Calculated properties

Calculations on a tetragonal Sn5As4P(100) slab (I4/mmm) (film thickness 6.0 Å) with r2SCAN meta-GGA (remark: doubtful: the cell's symmetry or starting geometry may have kept it from a lower structure) yield a DOS within ~0.2 eV of E_F of 0.545 states/eV per atom.
Calculations on Zr3TiSe2Te6 (P2/m) with DFT-LDA yield a DOS within ~0.4 eV of E_F of 0.380 states/eV per atom.
With DFT (PBEsol), we obtain for an alpha-CTa2(11-20) slab (film thickness 6.2 Å) a DOS within ~0.2 eV of E_F of 0.973 states/eV per atom.
Calculations on a sheet of P2S3 (Pmn21) (1 layer) with HSE06+D3 yield a CBM depth below vacuum of 3.2 eV.
With PBEsol+DMFT, we obtain for a rhombohedral Rh4Co(10-11) slab (R-3m) (film thickness 6.9 Å) a maximum long-time d-shell magnetic moment in the paramagnetic phase of 1.123 Bohr magnetons, an instantaneous d-shell moment (maximum over sites) of 1.776 Bohr magnetons and a quasiparticle mass enhancement factor m*/m_b of 1.828.
Calculations on an orthorhombic Au2Zn3(100) slab (Fdd2) (film thickness 4.6 Å) with HSE06 hybrid DFT (remark: doubtful) yield an E_vac − E_F of 4.5 eV.
With HSE06 hybrid DFT, we obtain for a neutral Ru vacancy (VRu) (site 2 of 7) in monoclinic Ti3Ta2Nb2Ru7 (Pm) (simulation box of 28 atoms) a DOS within ~0.4 eV of E_F of 0.401 states/eV per atom.
Calculations on rhombohedral Zn13AgTi14O42 (R3) with DFT (PBEsol) yield a highest spin moment of any atom of 0.391 Bohr magnetons.